DFT results

formula & symmetry & functional & remark & result \\
\hline
monoclinic CsRb$_{2}$AcF$_{6}$ & C2/m & DFT-r2SCAN & - & density of states effective mass for electrons 0.54 m_0; CB effective density of states at 300 K 1e+19 cm^-3; energy distance from the lowest conduction band to the next 2.06 eV; valence-band hole effective mass 7.4 m_0; density of states effective mass of holes 7.4 m_0; N$_{v}$ at 300 K 5.1e+20 cm^-3 \\
Sc3Zr2Sb3 & P63/mcm & DFT-r2SCAN & - & formation energy per atom -0.92 eV atom⁻¹ \\
monoclinic Cr$_{5}$C$_{2}$ & C2/c & DFT-r2SCAN & - & compression modulus 170 GPa \\
rhombohedral CuZn$_{2}$Ga$_{6}$ & R3 & DFT-r2SCAN & - & Re(ε) at 633 nm -41; ε$_{2}$ at 633 nm 24 \\
triclinic C$_{17}$H$_{16}$ClN$_{3}$O$_{2}$ & P$\bar{1}$ & DFT-r2SCAN & - & r2SCAN band gap without spin-orbit coupling 2.20 eV \\
SrPd3Sn2 & P6/mmm & DFT-r2SCAN & - & atomic volume 21.6 Å³/atom \\
AgFe2F8 & C2/m & r2SCAN+U & - & average Bader charge of Ag 1.35 e; average Bader charge of Fe 2.15 e; average Bader charge of F -0.71 e \\
monoclinic TiFe$_{6}$Al$_{5}$ & C2/m & DFT-r2SCAN & - & N(E$_{F}$) 0.54 per eV per atom \\
monoclinic CsRb$_{3}$Cd$_{2}$Pb$_{2}$ & Pm & DFT-r2SCAN & - & VB1–VB2 splitting 0.28 eV \\
Hf3Zr5N2 & Ibam & DFT-r2SCAN & - & V$_{zz}$(N) -1.28 ×10²¹ V/m²; electric field gradient asymmetry η at the nitrogen nucleus 0.33; magnitude of the N quadrupole coupling constant 0.635 MHz; position of the highest-frequency peak in the nitrogen NQR spectrum 0.528 MHz \\
orthorhombic AmZrF$_{6}$ & Cmme & DFT-r2SCAN & - & E above hull 0.0 meV/atom; cohesive energy per atom 5.64 eV atom⁻¹; mass per unit volume 6.62 g cm⁻³; formation energy E$_{f}$ calculated with spin–orbit coupling (SOC) -3.954 eV atom⁻¹ \\
BaAu5 & P6/mmm & DFT-r2SCAN & - & Ba 5p electron count per atom (filled states) 6.0; Ba 5p-band center vs. E$_{F}$ (occupied states) -13.95 eV; Au 5d electron count per atom (filled states) 9.8; Au 5d-band center vs. E$_{F}$ (occupied states) -4.56 eV \\
orthorhombic WRhB & Cmcm & DFT-r2SCAN & - & formation energy per atom -0.27 eV atom⁻¹ \\
orthorhombic KBi(SO$_{4}$)Cl$_{2}$ & P2$_{1}$2$_{1}$2$_{1}$ & r2SCAN shifted to the HSE06 gap with spin–orbit coupling & - & refractive index extrapolated to infinite wavelength 1.81; high-frequency dielectric constant 3.27; index of refraction n for 589 nm light 1.86; long-wavelength birefringence 0.065; birefringence value (Δn) at λ = 589 nm 0.082; reciprocal dispersive power 24 \\
monoclinic SrCa$_{5}$O$_{6}$ & C2/m & r2SCAN with spin–orbit coupling & - & spin splitting of the valence band 0.00 meV; spin-splitting coefficient α$_{VB}$ 0.00 eV Å; conduction-electron spin splitting 0.00 meV; spin-splitting coefficient α$_{CB}$ 0.00 eV Å \\
trigonal Ni$_{2}$SnSe$_{3}$ & P$\bar{3}$m1 & DFT-r2SCAN & - & calculated bandgap 0.00 eV \\
orthorhombic Sc$_{2}$Ni$_{2}$Zn & Immm & DFT-r2SCAN & - & spectral width of the hyperbolic regime 0.00 eV; interband ε$_{2}$ averaged over 800–2500 nm 33 \\
monoclinic Y$_{2}$NbC$_{2}$ & C2/c & DFT-r2SCAN & - & Y 4d electron count per atom (filled states) 1.9; Nb 4d electron count per atom (filled states) 3.9; C 2p electron count per atom (filled states) 3.3; C 2p-band center vs. E$_{F}$ (occupied states) -2.79 eV \\
triclinic C$_{15}$H$_{19}$CuN$_{3}$O$_{2}$ & P$\bar{1}$ & r2SCAN+rVV10 shifted to the HSE06 gap & - & direct absorption onset at α = 1 μm⁻¹ 2.83 eV; calculated onset–gap separation (E$_{onset}$ − E$_{gap}$) 0.04 eV; direct absorption onset at α = 10 μm⁻¹ 3.62 eV; α at 589 nm (direct transitions only) 0.00 per μm; ideal solar cell efficiency η (thickness L = 0.5 μm, direct absorption) 2.8 % \\
monoclinic SrLa$_{3}$Cu$_{4}$O$_{10}$ & Pm & DFT-r2SCAN & - & second-order elastic constant C$_{11}$ 169 GPa; second-order elastic constant C$_{12}$ 97.4 GPa; second-order elastic constant C$_{13}$ 99.4 GPa; second-order elastic constant C$_{22}$ 289 GPa; second-order elastic constant C$_{23}$ 87.5 GPa; second-order elastic constant C$_{33}$ 202 GPa \\
tetragonal Li$_{2}$Sc$_{2}$PdPtAl$_{2}$ & P$\bar{4}$m2 & DFT-r2SCAN & - & C$_{abs}$/V of a small sphere in water (400–700 nm) 12 μm²/μm³; C$_{abs}$/V of a small sphere in water (700–1350 nm) 10 μm²/μm³ \\
trigonal KCoTeO$_{6}$ & P312 & r2SCAN+U & - & m$_{h}$* (ab plane) 2.1 m_0; hole effective mass along c 6.9 m_0 \\
triclinic Y$_{13}$Co$_{2}$ & P$\bar{1}$ & DFT-r2SCAN & metallic, and in good metals electrons carry most of the heat & B/G ratio 1.68; longitudinal wave speed c$_{L}$ 3.88 km s⁻¹; S-wave velocity V$_{S}$ 2.24 km s⁻¹; average sound velocity 2.48 km s⁻¹; Debye characteristic temperature 237 K; amorphous limit of the lattice thermal conductivity 0.48 W/(m·K) \\
orthorhombic Sc$_{6}$SbS$_{4}$ & Cmcm & DFT-r2SCAN & - & wavelength of the dip in reflectivity 410 nm; dip reflectivity R$_{dip}$ 20 % \\